DFT results

Q: What does HISS give for missing oxygen atom in amorphous In-Ga-Zn oxide with In, Ga and Zn in the atomic ratio 1:3:2 (168-atom sample no. 4, Fermi level at the conduction band minimum, against ½O2) (remark: a learned potential made the glass; not checked against measurements; corrected for the glass's own relaxation)?
A: The E$_{form}$,min + E$_{mig}$ (long-range), charge +2 is 5.31 eV.

Task: estimate the RPBE//r²SCAN+rVV10 result for the removal of one surface atom as InF3(g) on amorphous InGaZnO$_{4}$ with OH (rearranged, 5.2 HF adsorbed per nm²) (1.16 nm² cell) (remark: not checked against measurements; a rebuilt layer, which a real surface needn't reach; an upper bound; one patch of a glass that a learned potential made).
Answer: removal energy at the easiest site found, with any ligands taken from the surface 2.34 eV

Task: estimate the r²SCAN ΔSCF on r²SCAN+rVV10 geometries result for a surface Mo atom (bonded to H and 10 Mo, and to C of the adsorbate; 0.1 Å above the adsorbate-free surface's top heavy atom; one of 2 alike) beside the adsorbed product of the step Me* → CH2* + H* (earlier: Me is adsorbed alone) on pristine Mo(110) (coverage 0.89 per nm²) (remark: the product may have lower forms).
Answer: Fermi-referenced Mo 3d5/2 XPS binding energy calibrated to a single measured peak 227.84 eV, Mo 3d5/2 core-level shift with respect to the substrate line -0.05 eV, Mo 3d5/2 XPS shift due to initial-state effects, measured from the substrate's own peak 0.09 eV and relaxation contribution to the Mo 3d5/2 chemical shift with respect to the substrate peak -0.14 eV

Task: estimate the PBE0-D3(BJ)//ωB97X-D3(BJ) result for the gas-phase dissociation HfF4(NMe3) → HfF4 + NMe3 (remark: not checked against measurements).
Answer: bond dissociation energy (BDE) at 0 K 1.14 eV

Q: What does r²SCAN+rVV10 give for a C atom (bonded to 3 H and Al; C-Al 1.94 Å) of intact adsorbed AlMe2(OiPr) on SiO$_{2}$ (amorphous, dried, strained and exposed Si, free OH: 1.4/nm²) (coverage 0.69 per nm²) (remark: one small patch, and a learned potential made the glass; the surface is metastable, as it has a lower form; at best metastable, as a reacted form is lower)?
A: The length of the shortest carbon–hydrogen bond is 1.09 Å, the longest C-H bond distance is 1.10 Å and the z − z(top heavy atom of the adsorbate-free surface) is -1.2 Å.

Task: estimate the LAK on r²SCAN geometries result for an O atom (bonded to 4 In; 2.56 Å from the defect) at interstitial H (charge -1; as a hydroxyl; nearest metals Zn at 2.5 Å, In at 2.7 Å, In at 2.7 Å, In at 2.9 Å and Ga at 3.1 Å) in amorphous In-Ga-Zn oxide (In:Ga:Zn = 4:2:3) (remark: such values missed their lab check; a learned potential made the glass; it may ionize in a larger cell; metals trap two of the electrons, and in HSE06 such forms are almost never as stable as charge +1).
Answer: oxygen-17 quadrupolar coupling C_Q -2.16 MHz

Task: estimate the transition-state theory on r²SCAN+rVV10 result for the reaction N-H* + MoCl5 → N-MoCl4* + HCl at a full inhibitor layer of pinacolborane (bound by HBpin + H* → BC6H12O2* + H2; 1.7 per nm²) on a-Si$_{3}$N$_{4}$ with an areal density of 4.3 per nm² for NH$_{2}$ and 4.3 per nm² for NH (1.16 nm² cell, gas at 10 Pa) (remark: not checked against measurements; its edge-sharing tetrahedra may be unusually reactive; one patch of a glass that a learned potential made; the slab has a lower form; with estimated vibrations).
Answer: Arrhenius activation energy of the reaction from the adsorbed state at 400 °C 0.92 eV, log10 of the forward prefactor in s⁻¹ at 400 °C, with the adsorbed state as the initial state 11.6, log10[k(400 °C)/s⁻¹] for the adsorbed precursor state reacting 4.7 and log10 of the fraction of impinging molecules that react at 400 °C -6.0

Q: What does HSE06-D3//r²SCAN+rVV10 give for adsorbed H$_{2}$S on hydroxylated alpha-Al$_{2}$O$_{3}$(0001), 15.3 bridging OH/nm² (coverage 0.73 per nm², intact) (remark: not checked against measurements)?
A: The adsorption energy, negative when adsorption is favourable is -0.47 eV.

Task: estimate the r²SCAN+rVV10 result for the etch step *PtF4 + *F → PtF5(g) (the Pt is an adatom, and takes F from the terrace) on Pt(111) with a terrace F coverage of 8.4 nm⁻² (1.07 nm² cell) (remark: not checked against measurements; a higher saddle may lie on the way; its electronic state is in doubt).
Answer: activation energy 0.79 eV and reverse reaction barrier with the products still adsorbed 0.49 eV

Task: estimate the HSE result for interstitial F in a non-crystalline In-Ga-Zn mixed oxide (In:Ga:Zn = 2:2:1 by moles of metal) (at a site where it rests at charge -1 as a fluoride ion, with F bonded to In at 2.20 Å, In at 2.28 Å, Zn at 2.29 Å, Fermi level at the conduction band minimum, against ½F2) (remark: a learned potential made the glass; not checked against measurements; one site in one model).
Answer: formation energy in charge state -1 -2.91 eV

Task: estimate the LAK on r²SCAN geometries result for a Zn atom (bonded to 4 O; 3.87 Å from the defect) at an O vacancy holding one H (charge +1; as H on metal; the missing O was bonded to 4 Zn; nearest metals Zn at 1.8 Å, Zn at 1.9 Å, Zn at 1.9 Å, Zn at 2.7 Å and Ga at 3.8 Å) in a-Ga-Zn-O (cation ratio Ga:Zn = 1:5) (remark: such values missed their lab check; a learned potential made the glass).
Answer: ⁶⁷Zn C_Q 22.2 MHz

Q: What does r²SCAN give for intermetallic Ba$_{3}$Ga$_{2}$Al$_{3}$ (#194)?
A: The unit-cell edge length a is 5.921 Å and the lattice constant c is 14.843 Å.